formula & symmetry & system & functional & remark & result \\
\hline
silicon carbide & No. 186 & basal 30° Shockley partial, 4H polytype, Burgers vector 1/3⟨1-100⟩, line along ⟨11-20⟩, glide plane (0001), core structure: glide set, with its core atoms paired along the line, dipole array with cores 17 Å apart & dielectric-dependent r2SCAN hybrid on r2SCAN geometries & not checked against measurements & line energy (core, elastic and stacking fault parts, mean of the C and Si cores) 1.050 eV/Å \\
GaSb & F-43m & Frank partial of vacancy type, Burgers vector 1/3⟨111⟩, line along ⟨110⟩, fault plane (111), lowest core structure found, dipole array with cores 18 Å apart & HSE06 on r2SCAN geometries & not checked against measurements; a split core, whose energy depends on the cell & line energy (core, elastic and stacking fault parts, mean of the Ga and Sb cores) 0.699 eV/Å \\
cadmium telluride & No. 216 & perfect 60° dislocation, 1/2⟨110⟩(111) slip system, line along ⟨110⟩, most stable core structure found, dipole array with a core–core distance of 22 Å & HSE06 on r2SCAN geometries & not checked against measurements; a split core, whose energy depends on the cell & line energy (core and elastic parts, mean of the Cd and Te cores) 0.561 eV/Å \\
GaN & P63mc & basal 90° Shockley partial, Burgers vector 1/3⟨1-100⟩, line along ⟨11-20⟩, glide plane (0001), lowest core structure found, dipole array with cores 15 Å apart & HSE06 on r2SCAN geometries & not checked against measurements; a split core, whose energy depends on the cell & line energy (core, elastic and stacking fault parts, mean of the Ga and N cores) 1.289 eV/Å \\
aluminum nitride & No. 186 & basal 30° Shockley partial, Burgers vector 1/3⟨1-100⟩, line along ⟨11-20⟩, glide plane (0001), core structure: Al core: glide set, with its core atoms paired along the line; N core: glide set, unreconstructed, dipole array with cores 14 Å apart & dielectric-dependent r2SCAN hybrid on r2SCAN geometries & not checked against measurements; the cell has little or no gap, so it may not be converged & line energy (core, elastic and stacking fault parts, mean of the Al and N cores) 1.075 eV/Å \\
indium phosphide & No. 216 & Frank partial of interstitial type, b = 1/3⟨111⟩, ξ = ⟨110⟩, SF plane (111), best core geometry from the search, dipole configuration under periodic boundary conditions, core spacing 21 Å & dielectric-dependent r2SCAN hybrid on r2SCAN geometries & not checked against measurements; the cell has little or no gap, so it may not be converged & line energy (core, elastic and stacking fault parts, mean of the In and P cores) 0.891 eV/Å \\
titanium & No. 194 & prismatic ⟨a⟩ edge dislocation, Burgers vector b = 1/3⟨11-20⟩, ξ ∥ [0001], glide plane (1-100), periodic dipole array, core–core distance 23 Å & GGA-PBEsol & not checked against measurements & line energy (core and elastic parts) 0.660 eV/Å; prelogarithmic elastic factor 0.215 eV/Å; excess volume per unit length 1.4 Å³/Å \\
carbon & No. 227 & Frank partial of interstitial type, Burgers vector 1/3⟨111⟩, line along ⟨110⟩, fault plane (111), core structure: 5/7 ring, with every atom fourfold, dipole array with cores 13 Å apart & HSE06 on r2SCAN geometries & not checked against measurements & line energy (core, elastic and stacking fault parts) 3.919 eV/Å \\